DFT results

Calculations on an α-cristobalite silica(1 1 0) slab (10.5 Å thick) with HSE06@PBE yield an electron affinity of 2.86 eV. Experiment gives SiO2 (amorphous) an electron affinity of 0.9 eV (300 K, approximate).